Simulation summary

[DFT-r2SCAN] CsMoO2(NO3)3 (C2): wavenumber ν̃ of the most intense IR line = 1285 cm-1, intensity of the strongest infrared line = 1329 km/mol, sum of IR intensities = 7661 km/mol, highest polar LO phonon frequency = 1644 cm-1
[HSE06+SOC] Ba3La4O9 (#146), p-type conduction: 900 K Seebeck coefficient when doped to 1e+18 carriers per cubic centimeter = 795 μV K⁻¹, 900 K Seebeck coefficient when doped to 1e+19 carriers per cubic centimeter = 597 μV K⁻¹, 900 K Seebeck coefficient when doped to 1e+20 carriers per cubic centimeter = 398 μV K⁻¹, 900 K Seebeck coefficient when doped to 1e+21 carriers per cubic centimeter = 200 μV K⁻¹
[DFT-r2SCAN] BaTi(AsO4)2 (#12): mean atomic volume = 14.8 Å3/atom
[r2SCAN+rVV10] H3O2 (#15): average H vibrational frequency ω_av = 1704 cm-1, average O vibrational frequency ω_av = 405 cm-1